compound; space group; case; method; result; expt.
Al2CdPd; Fm-3m; -; DFT-PBEsol; lowest optical phonon at the zone centre (negative if imaginary) 54.12 cm⁻¹; -
GeMoPd; P4/nmm; -; MACE-MPA-0 (machine-learned potential); lowest optical phonon at the zone centre (negative if imaginary) 68.75 cm⁻¹; -
CGe2Si; P-4m2; uniaxial strain ∥ [100]: +1%; DFT-PBEsol; lowest optical phonon at the zone centre (negative if imaginary) 117.4 cm⁻¹; -
ordered AlSe0.5S0.5; -; 2D sheet, both in-plane lattice constants changed by +1%; DFT-PBEsol; lowest optical phonon at the zone centre (negative if imaginary) 70.11 cm⁻¹; -
H3ISr2; P-3m1; uniaxial strain ∥ [1-100]: +2%, transverse dimensions constant; DFT-PBE; "lowest optical phonon at the zone centre (negative if imaginary) 61.97 cm⁻¹; mean electronic relative permittivity 4.501; long-wavelength refractive index (mean over directions) 2.122"; -
O3SnZn; C2/m; -; rigid-ion Morse (force field); lowest optical phonon at the zone centre (negative if imaginary) 84.68 cm⁻¹; -
As2CCa2Sc2; P-6m2; uniaxial strain ∥ [0001]: +3.6%; DFT-PBEsol; lowest optical phonon at the zone centre (negative if imaginary) 74.87 cm⁻¹; -
AsLi2O6Ta; R-3; -; MACE-MPA-0 (machine-learned potential); lowest optical phonon at the zone centre (negative if imaginary) -59.50 cm⁻¹; -
wurtzite GaN; P63mc; +3.6% shear deformation between [0001] and [11-20]; DFT-PBE; "lowest optical phonon at the zone centre (negative if imaginary) 137.6 cm⁻¹; mean electronic relative permittivity 6.002; long-wavelength refractive index (mean over directions) 2.450"; unstrained GaN (wurtzite, P63mc): electronic permittivity = 5.35 (high-frequency), refractive index = 2.35 (at 1000 nm)
ordered InSe0.5S0.5; R3m; uniaxial strain ∥ [0001]: +1.5%; PBE+D3(BJ); lowest optical phonon at the zone centre (negative if imaginary) 40.85 cm⁻¹; -
ZrSi2Ge3; Cm; -; PET-OMAD-S (machine-learned potential); lowest optical phonon at the zone centre (negative if imaginary) 53.65 cm⁻¹; -
O6Sr2TiZr; I4/m; -; DFT-PBE; lowest optical phonon at the zone centre (negative if imaginary) -30.58 cm⁻¹; -
Ga3InN6Sc2; P3m1; -; PET-OMat-S+D3(BJ) (machine-learned potential); lowest optical phonon at the zone centre (negative if imaginary) 67.44 cm⁻¹; -
N2PbSi; P3m1; -; PBE+D3(BJ); lowest optical phonon at the zone centre (negative if imaginary) 120.0 cm⁻¹; -
ordered Mg0.5Zn0.5O; R3m; ε_biax = -0.8% in the (0001) plane; DFT-PBEsol; "lowest optical phonon at the zone centre (negative if imaginary) 112.5 cm⁻¹; mean electronic relative permittivity 3.845"; -
half-Heusler TiPtGe; F-43m; -; PET-OMAD-S (machine-learned potential); lowest optical phonon at the zone centre (negative if imaginary) 198.9 cm⁻¹; -
CFeGaMn2; P4/mmm; -; PET-OMat-S (machine-learned potential); lowest optical phonon at the zone centre (negative if imaginary) 153.0 cm⁻¹; -
MgSe; R3m; -; DFT-PBE; "lowest optical phonon at the zone centre (negative if imaginary) 35.83 cm⁻¹; mean electronic relative permittivity 4.644; long-wavelength refractive index (mean over directions) 2.155; birefringence (extraordinary less ordinary index) 0.010"; "MgSe (phase not stated): refractive index = 2.42 (at 589 nm); MgSe (rock salt, Fm-3m): electronic permittivity = 5.9"
AgF6KSi; F-43m; -; DFT-PBE; "lowest optical phonon at the zone centre (negative if imaginary) -38.65 cm⁻¹; mean electronic relative permittivity 2.030; long-wavelength refractive index (mean over directions) 1.425; birefringence (extraordinary less ordinary index) 0.000"; -
C2Ge2Si3Ta; Pm; -; PET-OMat-S (machine-learned potential); lowest optical phonon at the zone centre (negative if imaginary) 40.27 cm⁻¹; -
CdO4Sn3; P4mm; -; r2SCAN+rVV10; lowest optical phonon at the zone centre (negative if imaginary) 16.04 cm⁻¹; -
H6Na2Pt; Fm-3m; +3% (001) biaxial strain, out-of-plane dimension fixed; DFT-PBEsol; "lowest optical phonon at the zone centre (negative if imaginary) 117.8 cm⁻¹; mean electronic relative permittivity 3.306; long-wavelength refractive index (mean over directions) 1.818; birefringence (extraordinary less ordinary index) 0.000"; -
BiO6Sn2Ta; Fm-3m; -; SevenNet-l3i5 (machine-learned potential); lowest optical phonon at the zone centre (negative if imaginary) -219.7 cm⁻¹; -
Ru3W; Pmmm; -; DFT (LDA); lowest optical phonon at the zone centre (negative if imaginary) 88.43 cm⁻¹; -
AlInN3Y; C2/m; -; PET-OMAD-S (machine-learned potential); lowest optical phonon at the zone centre (negative if imaginary) -244.6 cm⁻¹; -
Al5As2GaN4; P31m; -; DFT-PBEsol; lowest optical phonon at the zone centre (negative if imaginary) 120.2 cm⁻¹; -
cadmoselite (CdSe); -; uniaxial strain ∥ [0001]: -2%; DFT-PBEsol; lowest optical phonon at the zone centre (negative if imaginary) 31.65 cm⁻¹; -
Cd2HgS2Se; P3m1; ε_biax = +0.8% in the (0001) plane; PBE+D3(BJ); lowest optical phonon at the zone centre (negative if imaginary) 20.17 cm⁻¹; -
trigonal Te; -; uniaxial strain ∥ [1-100]: -3%; DFT (LDA); lowest optical phonon at the zone centre (negative if imaginary) 75.06 cm⁻¹; -
GaIn2P2Sb; P3m1; -; PET-MAD-S 1.6 (machine-learned potential); lowest optical phonon at the zone centre (negative if imaginary) 46.39 cm⁻¹; -
AsInMo6; Pm-3; -; PET-OMAD-S (machine-learned potential); lowest optical phonon at the zone centre (negative if imaginary) 120.7 cm⁻¹; -
InS; P-6m2; ε_biax = -1.5% in the (0001) plane; DFT (LDA); lowest optical phonon at the zone centre (negative if imaginary) 22.61 cm⁻¹; -